Calculated properties

At the r2SCAN+rVV10//rev-vdW-DF2 level, the conversion of adsorbed Ta(CH₃)₃Cl₂ and adsorbed SiI₃ into adsorbed Ta(CH₃)₃Cl and adsorbed SiClI₃ on Si-terminated TaSi₂(10-12) (remark: this method puts whole depositions too far uphill) shows a reaction energy with each species adsorbed separately of 1.20 eV.
At the HSE06-D3(BJ)//r2SCAN+rVV10 level, the reaction H* → H(g) (desorption of a radical) at a surface Ga atom on H-covered (0001) surface of GaN (H on three top atoms in four, 1.05 nm² cell) (remark: not checked against measurements) shows a desorption energy of 3.58 eV.
At the r2SCAN level, a hole-induced peroxide defect (self-trapped holes, net charge +2) in amorphous InGaZnO₄ generated by melt quenching at 3 K/ps (mean over sites at the top of the valence band, Fermi level at the conduction band minimum, against the perfect film) (remark: a learned potential made the glass; not checked against measurements, and a related check on crystals missed) shows a defect formation energy, q = +2 of 2.89 eV.
According to r2SCAN-D4//PBE0-D3(BJ), the gas-phase reaction Hf(CH3)2Cp2 → Hf(cyclo[CCHCHCHCH])(CH3)Cp + CH4 (remark: not checked against measurements) has a reaction enthalpy Δ_rH at T = 298 K of 219.4 kJ mol⁻¹.
According to r2SCAN, the Ta(Al) defect in titanium trialuminide (space group No. 139) (the lowest of the inequivalent sites, rich limits set by the pure elements or spontaneous vacancies, ignoring other compounds) (remark: not checked against measurements) has a heat of solution of bulk tantalum at the Ti-rich limit of 0.08 eV and a heat of solution of bulk tantalum at the Al-rich limit of 0.66 eV.
At the optB88-vdW//rev-vdW-DF2 level, the dissociation of Zn(acac)* into Zn* and acac* on Ir(111) (acac: acetylacetonate) (remark: this method puts whole depositions too far uphill) shows a reaction energy with each species adsorbed separately of 0.25 eV.
At the r2SCAN+rVV10 level, the reaction HfCl4 → HfCl3* + Cl* at a full inhibitor layer of trimethoxy(propyl)silane (bound by Si(nPr)(OMe)3 → SiC6H15O3* + ½ H2; 1.9 per nm²), less one molecule per cell, on Ru(0001) (clean surface) (1.57 nm² cell) shows a d_TS(Hf–Cl), reacting atoms of 3.15 Å, a d_TS(Hf–Ru), reacting atoms of 2.49 Å and a d_TS(Cl–Ru), reacting atoms of 2.54 Å.
At the r2SCAN-D4/SMD//B3LYP-D4 with no outer waters and a literature proton hydration energy level, the reaction [Ru(C₂H₃O₂)(H₂O)₅]²⁺ ⇌ [Ru(C₂H₃O₂)(OH)(H₂O)₄]⁺ + H⁺ in aqueous solution (ligand, in any protonation state: acetate) (remark: the same calculation in ωB97M-V/SMD missed its lab check; the method's mean absolute error on like measurements is 4.0 log units; a structure keeps a stray imaginary mode) shows a pKa value at 25 °C of -3.6.
According to r2SCAN, the Ag(In) defect in bixbyite indium oxide (space group No. 206) (charge 0, on the In site with 6 O at 2.13 to 2.23 Å) has an average partial charge from Bader analysis of 2 indium atoms 3.7 Å away from the defect center of 1.94 e, a Q_In (Bader, single atom at r = 3.8 Å from the defect centre) of 1.93 e and an average partial charge from Bader analysis of 2 indium atoms 3.9 Å away from the defect center of 1.93 e.
According to r2SCAN+rVV10//rev-vdW-DF2, the Ti(CH₃)Cl₃* + AlH₂* ⟶ Ti(CH₃)Cl₂* + AlH₂Cl* step at the Al-terminated γ-TiAl (110) slab (remark: this method puts whole depositions too far uphill; a bond is so stretched that an adsorbate may be little more than its pieces; the energy of spin polarization is rev-vdW-DF2's; the slab's lower magnetic state isn't used) has a reaction energy with each species adsorbed separately of 0.03 eV.
According to HSE06, one H sitting in an O vacancy of amorphous In-Zn oxide having In:Zn = 1:3 (mean over sites) (remark: a learned potential made the glass; not checked against measurements; only 10 of 21 sites gave a value; in r2SCAN it would probably ionise first at some sites) has a lowest saddle-point energy relative to the initial site for one H hop between metals, q = +1 of 1.40 eV.
At the r2SCAN on r2SCAN+rVV10 geometries level, a Cl atom (bonded to Ta, and to Rh of the surface; one of 2 alike) of intact adsorbed TaCl5 on bare Rh(111) (coverage 1.01 per nm²) shows a ground-state Bader charge of Cl of -0.48 e, a Q_Bader of Cl (final state, incl. core-hole charge) of -0.01 e and a Bader electrons gained by the adsorbate upon core-hole creation (overestimates the charge transfer) of 0.71.